Simulation summary

| Compound | System | Functional | Remark | Electronic energy of TS1 (Si–O bond formation) relative to the isolated reactants [kJ mol⁻¹] |
|---|---|---|---|---|
| Si-N bond breaking by H2O, with assistance from H3PO4, in the water-solvated SiF3-NHCH3 cluster model of SiCN | microsolvated by 3 extra waters, 1 mol/L etchant, associative route | ωB97M-V/SMD//B3LYP-D4 | this method missed its lab check; no saddle was found, so a constrained structure stands in for it | -27.9 |